rev-vdW-DF2 predicts that the elementary step Rh(acac)(CO)₂* → Rh(CH₃C(O)CHC(CH₂)O)(CO)₂* + H* on NH-precovered Rh(211) (7.9 NH/nm²) (1.78 nm² cell, acac: acetylacetonate) has a breaking C-H bond distance at the TS of 1.68 Å, a ν_imag of the transition state (magnitude, slab frozen) of 964 1/cm, a net Bader charge on the adsorbate in the activated complex of -0.84 e and a change in forward activation energy on including zero-point energy of -0.17 eV.